Simulation summary

An S atom (bonded to N and Si of the surface; accepting an H bond from N) of reacted atomic S (turned into H2NS (with NH2 from the slab, on Si)) on β-Si₃N₄(0001) (6.0 NH₂/nm², 6.0 NH/nm²) (coverage 0.67 × 10¹⁴ cm⁻²) was studied in r²SCAN+rVV10 (remark: other products may be lower), where its sulfur–nitrogen bond distance to the surface equals 1.77 angstrom, its sulfur–silicon bond distance to the surface equals 2.19 angstrom, its hydrogen-bond distance to the H of the donor N–H group equals 2.64 angstrom and its height relative to the topmost heavy atom of the surface before adsorption equals 0.4 angstrom.